DFT results

At the BLYP level, RhNiAg4 (space group Pmmm) shows a DOS near EF (about ±0.2 eV) of 0.761 states/eV per atom, a spin polarization around the Fermi energy of -19.09 % and a largest single-site spin moment (m_max) of 0.449 μB.